Computed values

amorphous InGaZnO4 (cooled at 270 K/ps), O atom (bonded to 2 In and 1 Ga at 1.82 to 2.09 Å), defect-free, quenched sample 8 by HSE06 on r2SCAN geometries (remark: such values missed their lab check; a learned potential made the glass) → C_Q (e²qQ/h) of ¹⁷O 5.92 MHz